When the (0001) surface of Hf6C2N5 in R-3m is calculated with DFT-r2SCAN, the work function is 6.75 eV.
We ran r²SCAN+rVV10 on downeyite (SeO2) and found that its shear modulus is 15 GPa and its Young's modulus is 38 GPa.
When tetragonal Ir2AgP2Cl in P4/nmm, No. 129 is calculated with DFT-r2SCAN, the elongation of the equilibrium shape is 1, the share of the equilibrium shape on its main form of face is 88 % and the share of the equilibrium shape on {001} is 88 %.
We ran BEEF-vdW, on RPBE's structures on the (231) tetragonal TaCu4 surface in I4/m, No. 87 (slab: large) and found that its adsorption energy of Cl by BEEF-vdW is -2.01 eV, its adsorption energy of OH by BEEF-vdW is -1.66 eV and its adsorption energy of Cl less that of OH by BEEF-vdW is -0.34 eV.
When Pd4CuAg in P-3m1 is calculated with r²SCAN-L, the volume is 15.1 Å³/atom.
When the (001) surface of Sr23AgZr4O32 in Cmmm is calculated with DFT-r2SCAN, the surface energy is 0.64 J/m2.
We ran r²SCAN+rVV10 on LiGdHg30Se8S24 in Cm (remark: the magnetic order is undecided) and found that its magnetic moment is 0.11 μB/atom.
We ran DFT-r2SCAN on the (311) monoclinic Fe8Ga surface in C2/m, No. 12 and found that its surface energy is 2.33 J/m2.